Computed values

Compound, Symmetry, Case, Functional, Remark, Result, measured
PtAg2Zn3, P4/mmm, -, GGA-PBEsol, -, minimum optical phonon frequency ω_min at the Γ point (imaginary modes negative) 57.82 cm^-1, -
CaLa2Ga3, P4/mmm, -, HSE, -, minimum optical phonon frequency ω_min at the Γ point (imaginary modes negative) 58.15 cm^-1, -
MgCdSeS, Pmm2, "(001) in-plane biaxial strain of -2.25%, no out-of-plane cell relaxation", r²SCAN, -, minimum optical phonon frequency ω_min at the Γ point (imaginary modes negative) 44.52 cm^-1, -
Hf2MoAu, P4/mmm, -, r²SCAN, -, minimum optical phonon frequency ω_min at the Γ point (imaginary modes negative) 81.71 cm^-1, -
quaternary Heusler CrFeCoGa, -, -, PET-OMat-S (machine-learned potential), -, minimum optical phonon frequency ω_min at the Γ point (imaginary modes negative) 199.3 cm^-1, -
ZnSnF6, P312, -, vdW-DF2, -, minimum optical phonon frequency ω_min at the Γ point (imaginary modes negative) 112.0 cm^-1, -
Cd2Sn2NAs3, C2, -, r²SCAN, -, minimum optical phonon frequency ω_min at the Γ point (imaginary modes negative) 50.70 cm^-1, -
Ti2CuGe, P4/mmm, biaxially strained by -0.5% in the (001) plane, optPBE-vdW, -, minimum optical phonon frequency ω_min at the Γ point (imaginary modes negative) 119.0 cm^-1, -
wurtzite GaN, P63mc, "+3% biaxial strain in the (11-20) plane, other dimensions held", GGA-PBEsol, -, minimum optical phonon frequency ω_min at the Γ point (imaginary modes negative) 136.7 cm^-1; ⟨ε_∞⟩ 6.322; directionally averaged long-wavelength refractive index 2.514, "unstrained GaN (P63mc): electronic permittivity = 5.35; unstrained GaN (hexagonal, P63mc): refractive index = 2.33 (at 1240 nm, at 1 eV)"
MoPt, P4/mmm, -, r²SCAN, -, minimum optical phonon frequency ω_min at the Γ point (imaginary modes negative) 129.4 cm^-1, -
ScAg5Si, P4/mmm, -, PET-MAD-S 1.6 (machine-learned potential), doubtful: it relaxed to a cell whose proportions differ from the given one's by over 8%, minimum optical phonon frequency ω_min at the Γ point (imaginary modes negative) 70.81 cm^-1, -
ordered Mg0.5Zn0.5Sr, Fm-3m, -, HISS, -, minimum optical phonon frequency ω_min at the Γ point (imaginary modes negative) 57.46 cm^-1, -
Ba2AuIn3, Cm, biaxially strained by -3% in the (001) plane, CHGNet 0.3.0 (machine-learned potential), -, minimum optical phonon frequency ω_min at the Γ point (imaginary modes negative) 31.11 cm^-1, -
SrGeP2O8, C2/m, -0.5% uniaxial strain along [010], r²SCAN, -, minimum optical phonon frequency ω_min at the Γ point (imaginary modes negative) 59.80 cm^-1; ⟨ε_∞⟩ 2.800; directionally averaged long-wavelength refractive index 1.673, -
AlPO3Se, P1, -, GGA-PBEsol, -, minimum optical phonon frequency ω_min at the Γ point (imaginary modes negative) 67.66 cm^-1; ⟨ε_∞⟩ 3.046; directionally averaged long-wavelength refractive index 1.745, -
KNa2SbO4, I-42m, -, r2SCAN+D3(BJ), -, minimum optical phonon frequency ω_min at the Γ point (imaginary modes negative) 130.3 cm^-1; ⟨ε_∞⟩ 2.716; directionally averaged long-wavelength refractive index 1.648; refractive index difference n_e − n_o 0.012, -
Al6PAs3Sb2, P-4m2, -, r²SCAN, -, "minimum optical phonon frequency ω_min at the Γ point (imaginary modes negative) 56.87 cm^-1; κ_l,avg (300 K) 38.47 W/(m·K); lattice contribution to the thermal conductivity normal to the c axis at 300 K 45.02 W/(m·K); c-axis lattice thermal conductivity at 300 K 25.37 W/(m·K); mean κ_lat of the monoisotopic crystal at T = 300 K 39.17 W/(m·K)", -
Cd3ZnSTe3, R3m, biaxially strained by -3% in the (11-20) plane, PET-OMat-S+D3(BJ) (machine-learned potential), -, minimum optical phonon frequency ω_min at the Γ point (imaginary modes negative) 17.52 cm^-1, -
Mg2PbI6, C2/m, -, rVV10, -, minimum optical phonon frequency ω_min at the Γ point (imaginary modes negative) 26.19 cm^-1, -
La2BiO2, I4/mmm, -0.8% biaxial strain in the (001) plane, r²SCAN, -, minimum optical phonon frequency ω_min at the Γ point (imaginary modes negative) 60.91 cm^-1, -
Sc3RhNi2, P4/mmm, -, HSE12s, -, minimum optical phonon frequency ω_min at the Γ point (imaginary modes negative) 91.65 cm^-1, -
ordered Mg0.25Hg0.75S, P-43m, -, DFT-LDA, -, minimum optical phonon frequency ω_min at the Γ point (imaginary modes negative) 21.41 cm^-1, -
MgPd3Ni2, P-3m1, -, PET-OMat-S (machine-learned potential), -, minimum optical phonon frequency ω_min at the Γ point (imaginary modes negative) 82.03 cm^-1, -
BaB2HfO6, R-3, [11-20] axis strained uniaxially by +1%, MACE-MPA-0+D3(BJ) (machine-learned potential), -, minimum optical phonon frequency ω_min at the Γ point (imaginary modes negative) 75.38 cm^-1, -